DFT results

Nb2Ta2CN (Imm2), lattice fixed to that of Ta2Mo2CN
functional: r²SCAN
electronic DOS in a window of about ±0.2 eV centered on the Fermi energy: 0.707 states/eV per atom
ħω_p (directional average): 4.114 eV
(ρλ)_avg over directions: 10.57 10⁻¹⁶ Ω m²

intermetallic VWIrAu (Pmmm)
functional: HSE06
electronic DOS in a window of about ±0.2 eV centered on the Fermi energy: 0.394 states/eV per atom
mean Fermi velocity ⟨vF⟩: 5.749 10⁵ m/s
arithmetic mean of the Voigt and Reuss shear moduli: 153.8 GPa
Hill-averaged Young's modulus: 392.2 GPa
Poisson's ratio (Hill): 0.275
vL (polycrystal): 5.299 km/s

intermetallic ZrInGa2 (I-4m2), lattice fixed to that of ZrInAl2
functional: WC
electronic DOS in a window of about ±0.2 eV centered on the Fermi energy: 0.310 states/eV per atom
mean Fermi velocity ⟨vF⟩: 6.870 10⁵ m/s

fluorite-type Sn2Pt
functional: HSE06
electronic DOS in a window of about ±0.2 eV centered on the Fermi energy: 0.271 states/eV per atom
mean Fermi velocity ⟨vF⟩: 10.62 10⁵ m/s

mercury indium selenide HgInSe (P-6m2), lattice fixed to that of HgAlSe
functional: PBEsol
electronic DOS in a window of about ±0.2 eV centered on the Fermi energy: 0.278 states/eV per atom

palladium boride Pd2B (Pnnm), (100)-plane biaxial strain: -1.2%
functional: r²SCAN
electronic DOS in a window of about ±0.2 eV centered on the Fermi energy: 0.256 states/eV per atom
strain energy Es: 1.893 meV per atom
average of the two in-plane principal stresses (tension taken as positive): -2.044 GPa

VW (P21/m)
functional: HISS
electronic DOS in a window of about ±0.2 eV centered on the Fermi energy: 0.610 states/eV per atom
mean Fermi velocity ⟨vF⟩: 5.626 10⁵ m/s
ΔE (vs. Cmmm phase): 7.71 meV per atom

Mg3Y3AgSi2 (P-62m)
functional: r²SCAN
electronic DOS in a window of about ±0.2 eV centered on the Fermi energy: 0.302 states/eV per atom